| crystal | symmetry | system | theory | remark | result |
|---|---|---|---|---|---|
| Rh | Fm-3m | Ge on Rh's site at the top of the slip by 1/6[11-2] on (111) | PBEsol on r2SCAN geometries | not checked against measurements | E_seg at the site nearest the fault plane, negative for binding -0.169 eV |
| CFBr + Cl⁻ channel of DEA to gaseous CFClBr | - | - | PBE0-D3(BJ)//ωB97X-D3(BJ) | not checked against measurements | thermochemical reaction threshold ΔE(0 K) -0.68 eV |
| otherwise H-passivated (110) surface of Si | - | band of the antisymmetric Si-H stretch of SiH3 bonded to Si (one mode per cell) at the reacting site after the step Si2H6(g) → Si2H5* + H* (at two bonded surface atoms (bare Ge and bare Ge)), cell area 1.3 nm² | DFT (PBEsol) | not checked against measurements; the product may have lower forms; rough, from few k-points | IR intensity per cell summed over both in-plane directions 86 km/mol |
| 4H-SiC | P6_3mc | vanadium at the Si position, 4H polytype, quasicubic silicon site, +1 charge state, defect density 1 × 10²⁰ cm⁻³, relaxation time approximation at 300 K without phonon-electron scattering | r2SCAN + T-matrix and Boltzmann transport | this method missed its lab check on dopants that give free carriers; the defect's scattering is probably a little low | upper cutoff frequency for 50% of the cumulative phonon thermal conductivity 3.5 THz; phonon mean free path at 50% cumulative thermal conductivity 1100 nm |